Calculated properties

| Crystal | System | Functional | Remark | Initial-state Ga 1s binding-energy shift (relative to its element's mean in the defect-free film) [eV] | Initial-state Ga 1s binding-energy shift (relative to the same atom without the defect) [eV] |
|---|---|---|---|---|---|
| a-InGaZnO₄ (low density, 5.24 g/cc) | Ga atom (bonded to 4 O; 3.24 Å from the defect) at interstitial H (charge -1; as a hydroxyl; nearest metals In at 2.6 Å, Zn at 2.6 Å, Ga at 3.0 Å, Ga at 3.0 Å and Ga at 3.1 Å) | r2SCAN meta-GGA | not checked against measurements; a learned potential made the glass; metals trap two of the electrons, and in HSE06 such forms are almost never as stable as charge +1; without the cell's charged background, about 0.2 eV higher per unit of positive charge; with the core hole its sign may differ | -0.12 | -0.12 |